First-principles data

Within HSE06@PBE, PbHgSe2 (R3m) is found to have a computed bandgap of 1.15 eV. CdSnSiGeO7 (P1) (-2% biaxial strain in the (001) plane) was studied in DFT-PBE, where its longest O–X distance (X = first-shell neighbor) equals 1.780 Å and its perpendicular strain ε⊥ along the (001) normal equals 2.279 %. zinc-blende SiGe (F-43m) was studied in DFT-PBEsol, where its average volume per atom equals 21.5 Å3/atom. Within DFT (LDA), Al2Cu (P-3m1) (ε_biax = -1% in the (0001) plane) (remark: without LO-TO splitting) is found to have a highest phonon wavenumber at q = 0 (without LO–TO splitting) of 352 1/cm. Cd2BiAsS6 (P312) was studied in PET-MAD-S 1.6 (machine-learned potential), where its average volume per atom equals 25.2 Å3/atom. WC-type tantalum arsenide was studied in PET-MAD-S 1.6 (machine-learned potential), where its min. optical phonon freq. at Γ (imag. as negative) equals 236.4 1/cm. Within TPSS, NiPtSe2 (P-3m1) (remark: doubtful: it includes the strain energy of another functional's geometry) is found to have a ΔHf of -0.08 eV/atom. Within DFT-PBE, ZrMnSn2 (Pmm2) (spin-paired calculation) is found to have an average volume per atom of 20.3 Å3/atom. In2SeS (P-6m2) (ε_biax = +1.5% in the (0001) plane) was studied in PBE+D3(BJ), where its E_strained − E_unstrained equals 3.011 meV atom⁻¹ and its half-trace of the in-plane stress tensor (compression negative) equals 1.143 GPa. Within DFT-PBEsol, TeSe5 (C2) (ε_biax = +1.2% in the (001) plane) is found to have a computed direct gap Eg,dir of 0.269 eV. Within HSEsol, WTe3O12 (Pm) (with the lattice vectors of WMo3O12) is found to have a computed bandgap of 0.00 eV. Within DFT (LDA), Sb2STe2 (R3m) is found to have a reciprocal of the direction-averaged inverse hole effective mass of 0.254 m_0.